Simulation summary

We ran DFT-r2SCAN on Sn2NiBa(11-20) (R-3m, no. 166) (film thickness 4.3 Å) and found that its E_surf is 0.72 J m⁻².